Simulation summary

With r2SCAN meta-GGA, we obtain for the monoclinic MnPd6V2 (100) surface (C2/m) (film thickness 8.1 Å) a surface energy of 1.92 J/m2.

With HSE06 hybrid DFT, we obtain for the tetragonal Sb2SnZn2 (100) surface (I4cm) (film thickness 12.5 Å) (remark: doubtful: it includes the strain energy of another functional's geometry) a surface energy of 0.32 J/m2.

With HSE06 hybrid DFT, we obtain for the tetragonal CuRh8 (100) surface (I4/mmm) (film thickness 8.0 Å) (remark: doubtful: it includes the strain energy of another functional's geometry) a surface energy of 2.31 J/m2.

Calculations on the rhombohedral Cd5SSe3Te (11-20) surface (R3m) (film thickness 6.5 Å) with r2SCAN meta-GGA yield a surface energy of 0.36 J/m2.

Calculations on the (110) surface of LaSb (P4/mmm) (17.5 Å film) with r²SCAN+rVV10 (remark: doubtful: it includes the strain energy of another functional's geometry) yield a surface energy of 0.87 J/m2.

With GAM, we obtain for the tetragonal Cd2Se5Zn3 (100) surface (I-4m2) (film thickness 8.2 Å) (remark: doubtful: it includes the strain energy of another functional's geometry) a surface energy of 0.26 J/m2.

Calculations on the (100) surface of TaFePt2 (I4/mmm) (7.7 Å film) with r2SCAN meta-GGA (remark: doubtful) yield a surface energy of 2.65 J/m2.

Calculations on the tetragonal Mo4Nb5W (101) surface (P4/mmm) (film thickness 9.4 Å) with rev-vdW-DF2 (remark: doubtful: it includes the strain energy of another functional's geometry) yield a surface energy of 3.42 J/m2.

Calculations on the tetragonal Ag2HgI4 (101) surface (I-42m) (film thickness 11.3 Å) with DFT-LDA (remark: doubtful: it includes the strain energy of another functional's geometry) yield a surface energy of 0.16 J/m2.

Calculations on the alpha-cristobalite GeO2 (001) surface (film thickness 7.2 Å) with MACE-MPA-0+D3(BJ) (machine-learned potential) yield a surface energy of 1.51 J/m2.

Calculations on the orthorhombic AlGa5Mn6 (010) surface (Cmmm) (film thickness 5.7 Å) with PET-OMat-S (machine-learned potential) yield a surface energy of 1.32 J/m2.

With GGA-PBEsol, we obtain for the hexagonal AlC2MgV4 (11-20) surface (P-6m2) (film thickness 5.8 Å) a surface energy of 2.89 J/m2.

Calculations on the monoclinic S3SnSr2 (001) surface (C2/c) (film thickness 15.9 Å) with GGA-PBEsol yield a surface energy of 0.47 J/m2.

With GGA-PBEsol, we obtain for the orthorhombic AlLa2Ru2 (100) surface (Immm) (film thickness 6.0 Å) a surface energy of 1.31 J/m2.

Calculations on the tetragonal RuTi3 (110) surface (P4/mmm) (film thickness 6.4 Å) with PET-OMAD-S (machine-learned potential) yield a surface energy of 1.99 J/m2.

With r²SCAN+rVV10, we obtain for the (001) surface of Ni3Cu4 (C2/m) (5.2 Å film) (remark: doubtful: it includes the strain energy of another functional's geometry) a surface energy of 2.39 J/m2.

Calculations on the (10-10) surface of LuPdAl (P-62m) (18.6 Å film) with r²SCAN+rVV10 yield a surface energy of 1.90 J/m2.

Calculations on the tetragonal Au4Ni (100) surface (I4/m) (film thickness 9.5 Å) with AM05 (remark: doubtful: it includes the strain energy of another functional's geometry) yield a surface energy of 1.76 J/m2.

With r2SCAN meta-GGA, we obtain for the rhombohedral F6NiPb (10-10) surface (R-3) (film thickness 6.0 Å) a surface energy of 0.61 J/m2.

Calculations on the monoclinic Cu7Ni3 (010) surface (C2/m) (film thickness 3.5 Å) with EAM (force field) yield a surface energy of 2.50 J/m2.

Calculations on the (110) surface of Au2AgAl (P4/mmm) (4.4 Å film) with HISS (remark: doubtful: it includes the strain energy of another functional's geometry) yield a surface energy of 1.00 J/m2.

Calculations on the tetragonal PtRh2 (100) surface (I4/mmm) (film thickness 8.1 Å) with mBEEF (remark: doubtful: it includes the strain energy of another functional's geometry) yield a surface energy of 2.31 J/m2.

With r²SCAN+rVV10, we obtain for the (100) surface of RbKMgH4 (I4mm) (10.1 Å film) a surface energy of 0.44 J/m2.

With MACE-MPA-0 (machine-learned potential), we obtain for the hexagonal Cu3Sn (10-10) surface (P63/mmc) (film thickness 4.8 Å) a surface energy of 0.69 J/m2.

Calculations on the hexagonal AlNiZr (10-10) surface (P-62m) (film thickness 5.9 Å) with GGA-PBEsol yield a surface energy of 2.33 J/m2.

With vdW-DF2, we obtain for the rhombohedral PbSnTe2 (11-20) surface (R3m) (film thickness 6.6 Å) (remark: doubtful: it includes the strain energy of another functional's geometry) a surface energy of 0.30 J/m2.

With GGA-PBEsol, we obtain for the monoclinic Ga2In3Sn2 (100) surface (C2/m) (film thickness 10.2 Å) a surface energy of 0.53 J/m2.

Calculations on the rhombohedral O2Zr3 (10-11) surface (R-3c) (film thickness 11.5 Å) with r2SCAN meta-GGA yield a surface energy of 1.78 J/m2.

Calculations on the orthorhombic Cs2Pt3Te4 (110) surface (Fmmm) (film thickness 12.1 Å) with GGA-PBEsol yield a surface energy of 0.71 J/m2.

Calculations on the (11-20) surface of Zn4S3Te (R3m) (7.8 Å film) with r2SCAN meta-GGA yield a surface energy of 0.34 J/m2.

Calculations on the (010) surface of Ni3AgSn2Sb (Cm) (4.1 Å film) with r2SCAN meta-GGA yield a surface energy of 0.96 J/m2.

With r2SCAN meta-GGA, we obtain for the (001) surface of Ni2SeTe2 (P-1) (19.9 Å film) a surface energy of 0.21 J/m2.